Compound, Space group, Case, Theory, Remark, Result
TiAl3, I4/mmm, "I trapped at a vacancy of Al, the lowest of the inequivalent Al sites, I next to 4 Ti and 8 Al, including the vacancy's formation, I taken from HI with release of H2, removed Al referred to the pure element", r2SCAN meta-GGA, not checked against measurements, solution energy without ZPE correction 2.33 eV; E_sol (with ZPE) 2.34 eV
3C polytype of SiC (F-43m) in which sulfur substitutes for 1.56% of the silicon atoms (7.6×10²⁰ dopants per cm³), -, "ordered neutral dopants, r2SCAN lattice parameters of the pristine host, site symmetry -43m, spin-orbit coupling neglected", r2SCAN meta-GGA, "the same calculation in HSE06 missed its lab check; another form is close in energy, and other methods may prefer it", "calculated Eg(doped) − Eg(undoped), taken between host-like band edges -0.070 eV"
clean (100) surface of germanium with p(2×2) ordering of buckled dimers, -, "surface Ge atom (bonded to 3 Ge, and to O of the adsorbate; 0.6 Å below the adsorbate-free surface's top heavy atom) beside intact adsorbed acetone, surface coverage 0.78 nm⁻²", r2SCAN on r2SCAN+rVV10 geometries, -, "Ge Bader charge (ground state) 0.52 e; final-state partial charge on Ge from Bader analysis, including the charge of the core hole 0.31 e"
gas-phase abstraction TS connecting the reactants CrO₂Cl₂ + CH₃ to the products CrO₂Cl + CH₃Cl, -, doublet pathway, ωB97X-D3(BJ), -, Cr···Cl separation in the bond undergoing cleavage 2.11 Å; bond order (Mayer) of the Cr–Cl bond undergoing cleavage 0.99; r(C–Cl) for the bond being formed 2.73 Å; MBO of the forming C–Cl bond 0.12
α-quartz SiO2(0001) with 9.7 F per nm², -, "etch step (*O)2SiF2 + Cl(g) → (*O)SiClF2 + *O• (Cl• breaking the Si-O back bond, from the Si side), 1.44 nm² cell", r2SCAN+rVV10, without the halogen atom's spin-orbit coupling, "zero-point vibrational energy correction to the TS energy, with separated reactants as the zero of energy -0.04 eV; ZPVE correction to the adsorption energy before reaction 0.01 eV; zero-point correction to ΔEr, infinitely separated reactants to product -0.02 eV"
silicon carbide, P6₃mc, "F substituting for C at the C core of an intrinsic (vacancy-type) Frank partial, 4H, 1/4[0001] Burgers vector, ⟨11-20⟩ line, (0001) fault, lowest core configuration found, one defect per 12.3 Å of dislocation line", dielectric-dependent r2SCAN hybrid on r2SCAN geometries, the same calculation in r2SCAN missed its lab check in Si, binding energy to the dislocation in charge state +1 (positive = attractive) 4.30 eV
single interstitial Pd atom in a-Si₃N₄, -, "q = +1 e, Fermi level in mid-gap, arithmetic mean over the global-minimum sites of the cells", HSE06 on r2SCAN geometries, not checked against measurements; a learned potential made the glass; the guest binds to a flaw of the glass in some cells, solution energy relative to a free palladium atom -1.40 eV
"indium zinc oxide (amorphous, 2 In per 1 Zn)", -, "O atom (bonded to 2 In and 2 Zn; 3.47 Å from the defect) at interstitial H (charge -1; as a hydroxyl; nearest metals In at 2.2 Å, In at 2.5 Å, Zn at 2.5 Å, In at 2.9 Å and Zn at 3.2 Å)", HSE06 on r2SCAN geometries, "such values missed their lab check; a learned potential made the glass; it may ionize in a larger cell; metals trap two of the electrons, and in HSE06 such forms are almost never as stable as charge +1; the sign means little, as η is near 1", C_Q (e²qQ/h) of ¹⁷O 2.98 MHz